ScGaAl2N4 (space group Pmm2) by PBEsol on HSE06 bands+SOC => orientation-averaged electron mobility at 300 K 382.3 cm²/Vs, electron mobility at 300 K averaged over directions in the strained plane 385.6 cm²/Vs, out-of-plane component of the electron mobility μn under in-plane strain (300 K) 375.8 cm²/Vs, isotropically averaged hole mobility (T = 300 K) 29.87 cm²/Vs, mean in-plane hole mobility at 300 K (plane of strain) 39.12 cm²/Vs, hole mobility perpendicular to the strained plane at 300 K 11.38 cm²/Vs
LiNbOsSi (space group F-43m) by PBEsol on HSE06 bands+SOC => orientation-averaged electron mobility at 300 K 507.1 cm²/Vs, isotropically averaged hole mobility (T = 300 K) 189.0 cm²/Vs